r²SCAN + spin-orbit coupling gives free holes in La3O7Sb [No. 63] a Seebeck coefficient at 900 K and a carrier concentration of 1e+18 cm⁻³ of 757 μV/K, a Seebeck coefficient at 900 K and a carrier concentration of 1e+19 cm⁻³ of 559 μV/K, a Seebeck coefficient at 900 K and a carrier concentration of 1e+20 cm⁻³ of 361 μV/K and a Seebeck coefficient at 900 K and a carrier concentration of 1e+21 cm⁻³ of 171 μV/K.
r2SCAN meta-GGA predicts that Se4V3 [No. 12] has a formation energy from the elements of -1.05 eV atom⁻¹.
r2SCAN meta-GGA predicts that pyrochlore erbium titanate has a Fröhlich polaron constant α of conduction electrons of 2.62, a binding energy of the electron polaron of 215 meV, a conduction-band polaron mass of 2.0 m₀ and a mean polar LO phonon energy of 79 meV.
r²SCAN+rVV10 gives CmHBr2 [No. 194] a phonon contribution to the Helmholtz free energy (T = 50 K) of 62 meV per atom, a phonon contribution to the Helmholtz free energy (T = 100 K) of 58 meV per atom, a phonon contribution to the Helmholtz free energy (T = 200 K) of 37 meV per atom, a phonon contribution to the Helmholtz free energy (T = 298 K) of 8 meV per atom, a phonon contribution to the Helmholtz free energy (T = 600 K) of -119 meV per atom and a phonon contribution to the Helmholtz free energy (T = 1000 K) of -340 meV per atom.